Calculated properties

We ran DFT (PBEsol) on a neutral In vacancy (Vac<sub>In</sub>) in InVC<sub>2</sub> (R3m, No. 160) (28-atom supercell, referenced to the pure elements) and found that its formation energy is 4.7 eV. We ran DFT (r2SCAN) on a neutral Si vacancy (V<sub>Si</sub>) in stishovite (SiO<sub>2</sub>) (P4<sub>2</sub>/mnm, No. 136) (24-atom simulation cell, Si-rich chemical potentials) (remark: doubtful: it includes the strain energy of another functional's geometry) and found that its formation energy is 15.0 eV. When a neutral W antisite on the Tl site (W<sub>Tl</sub>) in Tl<sub>2</sub>WCl<sub>6</sub> (Fm-3m, No. 225) (36-atom supercell, referenced to the pure elements) is calculated with PET-OMat-S (machine-learned potential), the formation energy is 8.1 eV. When a neutral Ga interstitial in wurtzite GaN (P63mc) (under +1% of biaxial strain in the (0001) plane, 36-atom cell, N-rich) is calculated with PBE+D3 (remark: doubtful: it includes the strain energy of another functional's geometry), the formation energy is 10.3 eV.